B2 C2 Mg1 (#164) by r²SCAN, on the structure from r²SCANh, of the electrons alone, at long wavelengths → n (r²SCAN) 2.693, r2SCAN birefringence 0.422
bismuth oxysulfide (#62) by r²SCAN, on the structure from r²SCAN+D4, of the electrons alone → n (r²SCAN) 3.070, r2SCAN birefringence 0.283
Al2 Be1 S4 (#227) by r²SCAN, on the structure from r²SCAN+rVV10, of the electrons alone, at long wavelengths → n (r²SCAN) 2.385, r2SCAN birefringence 0.000
potassium azide (#12) by r²SCAN, on the structure from r²SCAN+rVV10, of the electrons alone → n (r²SCAN) 1.583, r2SCAN birefringence 0.404; vs experimental value: KN3 (I4/mcm): size of the birefringence 0.14 (at 589 nm, approximate value)